Formula & Space group & System & Method & Ionization potential (IP) [eV] \\
\hline
CoC$_2$N$_2$S$_2$ & C2/m & 2D sheet, 1 layer & r2SCAN+rVV10 & 5.15 \\
1T-HfS2 & P-3m1 & sheet, 3 layers & PBE+D3(BJ) & 6.30 \\